First-principles data

| Compound | Space group | Functional | Calculated bandgap [eV] |
|---|---|---|---|
| Hg₂NiTeO₆ | R3̄ | HSE | 1.92 |